Computed values

Within DFT (PBEsol), Co in P6<sub>3</sub>/mmc, no. 194 (under uniaxial tension along [2-1-10], all other stress components relaxed) is found to have a transverse strain (along [0001], at 8.8% tensile strain) of -1.6 % and a transverse strain (along [0001], at 10% tensile strain) of -2.0 %.